Calculated properties

When Sn at the P position (site 4 of 4) in monoclinic InAl2BP4 (Pm, no. 6) (1 in 16) is calculated with TM (remark: doubtful: it includes the strain energy of another functional's geometry), the substitution energy is 0.7 eV.